Calculated properties

Compound, Case, Method, Remark, Result
GaP, "phosphorus-site vacancy (V_P), net spin 1 μB at charge +2 and 0 μB at charge +1", hybrid DFT (HSE06), one charge is never the lowest (negative U); from an extrapolated curve; such values missed their lab check, "Franck–Condon energy E_FC in final charge state +2, from the ground-state geometry of initial charge state +1 0.70 eV; Huang–Rhys factor in charge state +2, starting from the geometry of charge state +1 66"
an intermediate of the gas-phase ligand exchange Cu(hfac)(vtms) + BH3 → CuH(vtms) + BH2OC(CF3)(CHC(CF3)(O)), "singlet, with both the old and the new bonds; hfac: hexafluoroacetylacetonate, vtms: vinyltrimethylsilane, SiC5H12", PW6B95-D3(BJ)//ωB97X-D3(BJ), not checked against measurements, "H(298 K) − ΣH(free reactants, 298 K) -89.2 kJ mol⁻¹"